We ran PBE on the GaAlNAs (112̄0) surface in R3m (thickness t = 3.6 Å) and found that its CBM depth below vacuum is 3.56 eV.

When a neutral Br vacancy in a sheet of Ca2CuO2Br2 (28-atom cell) is calculated with PBEsol (remark: doubtful), the mean density of states in a window of roughly ±0.4 eV centred on E_F is 0.086 states/eV per atom.

We ran PBEsol on the ordered Ta₀.₅Nb₀.₅N (100) surface in Imm2 (thickness t = 5.9 Å) and found that its surface energy is 3.27 J/m².

When ordered Ga₀.₈Al₀.₂As in Cm is calculated with PET-OMat-S (machine-learned potential), the polycrystalline shear modulus in the Voigt-Reuss-Hill approximation is 38.84 GPa, the modulus of elasticity (Hill average) is 96.05 GPa, the Poisson's ratio (Hill) is 0.237, the estimated Vickers hardness (empirical correlation) is 5.864 GPa, the polycrystalline longitudinal sound velocity is 4.865 km s⁻¹ and the aggregate shear-wave velocity V_S is 2.858 km s⁻¹.

When the point defect Ge_Si⁰ (site 2 of 3) in ordered Ge₀.₆₂₅Si₀.₃₇₅ in P3m1 (32-atom supercell, Ge-rich conditions) is calculated with PBEsol, the formation enthalpy is 0.08 eV.

We ran PET-OMat-S (machine-learned potential) on HfTiN in Pmn21 and found that its formation energy from the elements is -1.29 eV/atom.

We ran LDA on Al₆As₂PSb₃ in P31m (remark: doubtful: it includes the strain energy of another functional's geometry) and found that its formation energy from the elements is -0.27 eV/atom.

We ran PBEsol on TaNbP2 in C2 and found that its formation energy from the elements is -1.06 eV/atom.

When Ga3AlP2As2 in Cm is calculated with HSE06@PBE, the theoretical minimum vertical band gap is 1.816 eV.

We ran HSEsol on the point defect N_Al⁰ (site 2 of 2) in ScAl₂N₃ in P3m1 (24-atom supercell) and found that its theoretical max. energy gap near E_F is 1.061 eV and its theoretical HOMO-LUMO gap is 1.061 eV.

We ran r²SCAN+D3(BJ) on the point defect V_Mg⁰ in inverse spinel MgGa₂O₄ in Imma (28-atom supercell) and found that its net μ_spin per cell is 2 Bohr magnetons and its maximum local spin moment is 0.350 Bohr magnetons.

We ran LDA on the (100) surface of TaW5 in P2/m (5.5 Å film) and found that its electron work function is 4.46 eV.

When the PtNiGeSi (010) surface in P2₁/m (thickness t = 3.5 Å) is calculated with PBEsol, the mean nearest-neighbor separation is 2.267 Å, the film thickness (nucleus to nucleus) is 3.158 Å and the minimum atomic pair distance r_min is 2.187 Å.

When the ordered In₀.₅Al₀.₅Sb (112̄0) surface in R3m (thickness t = 9.1 Å) is calculated with revTPSS, the CBM depth below vacuum is 3.91 eV.

When the point defect Cr_Mo in ordered W₀.₇₅Mo₀.₂₅ in Cmmm (25% Cr doping) is calculated with r2SCAN, the mean density of states in a window of roughly ±0.4 eV centred on E_F is 0.463 states/eV per atom.

When the β-Ga₂O₃ (100) surface in C2/m (thickness t = 17.9 Å) is calculated with HSE06@PBE, the theoretical energy band gap is 3.96 eV. Measurements on bulk Ga2O3 (β, C2/m) find an optical gap of 4.7 eV (single crystal, (100) face, UV transmission).

When an atomically thin sheet of BiSbTe₃ is calculated with AM05 (remark: doubtful: it includes the strain energy of another functional's geometry), the mixing energy relative to isostructural Sb₂Te₃ and Bi₂Te₃ sheets is 2.423 meV per atom.

When a (10-10) film of AlN (about 8 Å thick, with B for the outermost Al) is calculated with r2SCAN, the VBM depth below vacuum is 6.71 eV.

When Nb₂CN in Pmmn is calculated with PBE (remark: doubtful: it includes the strain energy of another functional's geometry), the formation energy from the elements is -0.92 eV/atom.

When the (001) surface of Ta2WSi6 in C222 (19.7 Å film) is calculated with PBEsol, the electron work function is 4.06 eV.

When an atomically thin sheet of 2H-WTe₂ (2 layers thick) is calculated with HSE06@PBE, the theoretical minimum vertical band gap is 1.411 eV.

We ran PET-OMat-S (machine-learned potential) on ordered Zn₀.₅Cd₀.₅S₀.₂₅Se₀.₂₅Te₀.₅ in Pm and found that its K_0 is 44 GPa.

We ran PBEsol on the point defect Pb_In (site 2 of 3) in Th₃In₅ in Cmcm (1 out of 20) and found that its mean density of states in a window of roughly ±0.4 eV centred on E_F is 0.559 states/eV per atom.

We ran HSE06 on PbMgSeTe in R3m and found that its theoretical energy band gap is 1.01 eV.

When ordered Mg₀.₅Cd₀.₅F₂ in P4/mmm is calculated with CHGNet 0.3.0 (machine-learned potential) (remark: doubtful: the cell and its end members may not have kept one structure), the ΔE_mix vs. Fm3̄m CdF₂ and Fm3̄m MgF₂ is 42.39 meV per atom.

When the 4H-Ge (0001) surface (20.0 Å film with H-terminated surfaces) is calculated with PBE, the electron work function is 4.28 eV.

We ran r2SCAN on the point defect V_Ti⁰ in ordered Hf₀.₅Ti₀.₅B₂ in P6/mmm (24-atom supercell) and found that its mean density of states in a window of roughly ±0.4 eV centred on E_F is 0.159 states/eV per atom.

When the point defect Co_Ni in PtNiSi₂ in Pmc2₁ (1 out of 8) is calculated with PBE, the mean density of states in a window of roughly ±0.4 eV centred on E_F is 0.266 states/eV per atom.

We ran PBEsol on an atomically thin sheet of GeBiSbTe₄ and found that its theoretical max. energy gap near E_F is 0.318 eV and its theoretical HOMO-LUMO gap is 0.318 eV.

When YScInN₃ in Imm2 is calculated with PET-MAD-S 1.6 (machine-learned potential), the V/N is 12.9 Å^3/atom.

When an atomically thin sheet of 3R-TaS₂ (1 ML) is calculated with WC, the mean density of states in a window of roughly ±0.2 eV centred on E_F is 0.744 states/eV per atom.

We ran LDA on ordered Si₀.₅Ge₀.₅ in Amm2 (biaxially strained by -1.2% in the (100) plane ({110} in cubic notation)) and found that its theoretical max. energy gap near E_F is 0.279 eV and its theoretical HOMO-LUMO gap is 0.279 eV. Measurements on Si0.5Ge0.5 (alloy, amorphous) find an optical gap of 1.43 eV (film, hydrogenated a-Si,Ge:H, about 50 at.% Ge, magnetron sputtered, Tauc plot).